Simulation summary

[LDA] Sr2TiSnO6 (100) surface (I4/m), 5.5-Å-thick slab: ionization energy = 5.83 eV
[PBE+D3] In2Ga2Se3Te (P3m1), neutral In-on-Te antisite defect (In_Te), relative to the pure elements, supercell of 32 atoms (remark: doubtful: it includes the strain energy of another functional's geometry): defect formation energy = 1.29 eV